r2SCAN+rVV10 run on atomic sulfur on the bare Cu(111) surface, coverage 1.14 per nm² finished: min. d(S–Cu), adsorbate S to surface Cu = 2.20 angstrom